Simulation summary

Formula	Symmetry	experiment	Theory	Remark	Result
RbSO4F	P-1	-	DFT-PBEsol	-	calculated band-gap energy 2.62 eV
K8NaLi3Sb4	Imm2	-	MS0	-	calculated band-gap energy 1.12 eV
SnTiH6	Fm-3m	-	DFT (LDA)	-	c44 1.35 GPa; largest single-site spin moment (m_max) 1.282 μB; ν (Hill average) 0.340
Fe5Co5PtNi	Imm2	-	DFT-PBEsol	-	cell volume per atom 11.3 Å3/atom
AlHfTaO6	P4_2nm	-	G0W0+BSE	-	electron–hole binding energy of the lowest direct excitonic state 0.667 eV; n_BSE(589 nm) 2.114
LiTaO3	Cmmm	LiTaO3 (trigonal (3m), R3c): density = 7.46 g/cm³ (single crystal)	DFT-HSE06	-	volumetric mass density 6.123 g/cm³; mean NN distance 1.962 Å; lattice parameter along the a axis 5.641 Å; unit-cell edge length b 11.59 Å; length of lattice vector c 3.912 Å; avg. NN distance at the Li site (12 neighbors) 2.781 Å
Cr3Al4In4	Cm	-	BEEF-vdW	not the ground state; doubtful: it includes the strain energy of another functional's geometry	E_f 0.25 eV per atom
Pb5Si4C3	Pm	-	DFT-HSE06	-	calculated band-gap energy 0.00 eV